r2SCAN+U gives tetragonal BaCrF₄ (space group I4/mcm) a spontaneous magnetization of 0.46 T. r2SCAN+U predicts that MnPtCr2O8 (space group Cmmm) has a spontaneous magnetization of 0.099 T and a Fermi-level spin polarization of 100 %. r2SCAN predicts that cubic ScNi₄Cu (space group F-43m) has a spontaneous magnetization of 0.14 T and a Fermi-level spin polarization of -36 %. r2SCAN predicts that BaYbSi4N7 (space group P63mc) has a spontaneous magnetization of 0.076 T. r2SCAN gives monoclinic MnCu₅ (space group C2/m) a spontaneous magnetization of 0.67 T and a Fermi-level spin polarization of -23 %. r2SCAN predicts that monoclinic RhPd₂Pt₈ (space group C2/m) has a spontaneous magnetization of 0.33 T and a Fermi-level spin polarization of -15 %. r2SCAN+rVV10 predicts that monoclinic Rb₂CaUSe₄ (space group P2/m) has a spontaneous magnetization of 0.094 T. r2SCAN+U gives NaNp2F8 (space group P-1) a spontaneous magnetization of 0.53 T and a Fermi-level spin polarization of 100 %. r2SCAN gives hexagonal Y₆NiGa₂ (space group P-62m) a spontaneous magnetization of 0.15 T and a Fermi-level spin polarization of 60 %. r2SCAN+U+rVV10 predicts that cubic Cs₂KVBr₆ (space group Fm-3m) has a spontaneous magnetization of 0.066 T. r2SCAN gives orthorhombic Fe₅Co₆Al (space group Immm) a spontaneous magnetization of 2.10 T and a Fermi-level spin polarization of 47 %. r2SCAN predicts that tetragonal Mn₃FeRh₁₂ (space group P4/mmm) has a spontaneous magnetization of 0.033 T and a Fermi-level spin polarization of -7 %. r2SCAN predicts that orthorhombic RhPt₂ (space group Immm) has a spontaneous magnetization of 0.53 T and a Fermi-level spin polarization of 2 %. r2SCAN+U predicts that monoclinic Eu₂Cu(SO₄)₂(OH)₄ (space group P2₁/c) has a spontaneous magnetization of 0.65 T. r2SCAN gives trigonal RbPdTeO₆ (space group P312) a spontaneous magnetization of 0.078 T and a Fermi-level spin polarization of -99 %. r2SCAN gives Sc2NiPt2 (space group Immm) a spontaneous magnetization of 0.025 T and a Fermi-level spin polarization of -9 %. r2SCAN predicts that triclinic Pd₅Pt₂Au₂ (space group P-1) has a spontaneous magnetization of 0.17 T and a Fermi-level spin polarization of -42 %. r2SCAN+rVV10 gives cubic SrLa₃Sb₃ (space group P2₁3) a spontaneous magnetization of 0.094 T and a Fermi-level spin polarization of 56 %. r2SCAN predicts that VFe6Si (space group P4/mmm) has a spontaneous magnetization of 1.51 T and a Fermi-level spin polarization of -51 %. r2SCAN gives hexagonal Fe₆Ge₂P (space group P-62m) a spontaneous magnetization of 1.37 T and a Fermi-level spin polarization of -35 %. r2SCAN+U predicts that monoclinic V(CO₃)₂ (space group C2/c) has a spontaneous magnetization of 0.10 T. r2SCAN+U gives monoclinic Cs₃NaPu₂I₉ (space group C2/m) a spontaneous magnetization of 0.17 T and a Fermi-level spin polarization of 100 %. r2SCAN+U predicts that monoclinic Cs₂UW₃O₁₂ (space group P2/m) has a spontaneous magnetization of 0.039 T and a Fermi-level spin polarization of 99 %. r2SCAN+U+rVV10 predicts that Cs3MnI5 (space group I4/mcm) has a spontaneous magnetization of 0.14 T.